Simulation summary

Q: What does PBEsol give for the (110) surface of MnAuCuAl (space group F-43m) (6.5 Å film) (remark: doubtful)?
A: The spin polarization near EF is -26.18 %.

Q: What does MS-B86bl give for an Au-for-Pt substitution in Ba-Ca-Pt-Al compound BaCaPtAl (space group R3m, #160) (14.3% Au substitution)?
A: The average DOS within approximately ±0.4 eV of the Fermi level is 0.888 states/eV per atom.

Q: What does r2SCAN give for a neutral Ta antisite on the Ti site in tantalum titanium carbide (Ta3Ti2C5) (space group R-3m, #166) (40-atom host supercell)?
A: The average DOS within approximately ±0.4 eV of the Fermi level is 0.284 states/eV per atom.

Q: What does r2SCAN+SOC give for the (11-20) facet of Sc-Pd-Au-In compound Sc4Pd2AuIn (space group R-3m, #166) (11.8 Å thick film) (remark: doubtful: it includes the strain energy of another functional's geometry)?
A: The surface energy σ is 1.17 J/m^2.

Q: What does PBEsol+D3(BJ) give for a Se-for-Sb substitution in K4Cu2SbBi (space group Amm2, #38) (1/4 substitution)?
A: The calculated E_LUMO − E_HOMO is 0.000 eV.

Q: What does rVV10 give for a Sb-for-Ge substitution in orthorhombic CuGeO3 (space group Pmma, #51) (25% Sb substitution) (remark: not the ground state; doubtful: the moment doesn't fit the electron count, so bands are partly filled on this k-mesh)?
A: The calculated E_LUMO − E_HOMO is 0.000 eV.

Q: What does rev-vdW-DF2 give for a Pt-for-Ga substitution in chalcopyrite GaCuTe2 (space group I-42d, #122) (1/8 substitution) (remark: doubtful: it includes the strain energy of another functional's geometry)?
A: The energy of substitution is 1.34 eV.

Q: What does HSE06 give for the (11-20) surface of CoNiCu6 (space group P3m1) (5.0 Å film)?
A: The calculated band gap Eg is 0.00 eV.